First-principles data

At the hybrid DFT (HSE06) level, Li<sub>2</sub>Au<sub>2</sub>SeS (C2/m) shows a unit-cell parameter a of 10.62 Å, a ρ<sub>calc</sub> of 5.997 g/cm^3, a mean distance to the closest neighbouring atom of 2.402 Å, a ∠(a, c) of the conventional cell of 90.16 °, a minimum first-shell coordination distance d<sub>min</sub> of Li of 2.441 Å and a d<sub>max</sub> from Li to its first coordination shell of 3.050 Å. According to hybrid DFT (HSE06), BeZn<sub>3</sub>S<sub>4</sub> (P-43m) has a unit-cell parameter a of 5.280 Å, a ρ<sub>calc</sub> of 3.762 g/cm^3 and a mean distance to the closest neighbouring atom of 2.216 Å.